Simulation summary

| compound | symmetry | case | method | result |
|---|---|---|---|---|
| Ti5Cr2C2N5 | R3m | Pb substituting for Ti (site 3 of 5), 6.67% Pb | r2SCAN | density of states within about 0.4 eV of the Fermi energy 0.311 states/eV per atom; spin polarization near EF -10.93 %; total magnetic moment per cell 13.15 Bohr magnetons; max. atomic spin moment ms 2.517 Bohr magnetons |
| CaYPt2 | P4/mmm, tetragonal | neutral Y-on-Pt antisite, 32-atom cell | r2SCAN+SOC | density of states within about 0.4 eV of the Fermi energy 0.480 states/eV per atom |
| Ba2Ca7 | P-31m | Hf substituting for Ca (next to 6 Ba and 6 Ca), 14.3% Hf | rSCAN | density of states within about 0.4 eV of the Fermi energy 1.486 states/eV per atom |
| Hf2MnRh | P4/mmm, tetragonal | Cr incorporated on the Mn sublattice, 1 in 8 | r2SCAN | density of states within about 0.4 eV of the Fermi energy 0.405 states/eV per atom; spin polarization near EF -23.34 %; total magnetic moment per cell 1.515 Bohr magnetons; max. atomic spin moment ms 1.953 Bohr magnetons |
| ordered Hf0.25Ti1.75N | Imm2, orthorhombic | - | LDA | density of states within about 0.4 eV of the Fermi energy 0.518 states/eV per atom |
| Mg4Ag3 | R-3, rhombohedral | neutral Mg vacancy defect (next to 7 Ag and 7 Mg), 28-atom cell | TM | density of states within about 0.4 eV of the Fermi energy 0.323 states/eV per atom |
| Hf2MoPt | Fm-3m, cubic | Zr incorporated on the Hf sublattice, 25% Zr | HSE06 | density of states within about 0.4 eV of the Fermi energy 0.294 states/eV per atom |
| Pd2Au | I4/mmm, tetragonal | Cd incorporated on the Au sublattice, 1 in 9 | r2SCAN+SOC | density of states within about 0.4 eV of the Fermi energy 1.047 states/eV per atom |